DFT results

| Formula | Symmetry | System | Method | Surface energy σ [J/m2] |
|---|---|---|---|---|
| (110) ordered Mg0.8Zn0.2O surface | C2/m | thickness t = 8.5 Å | rigid-ion Morse (force field) | 2.31 |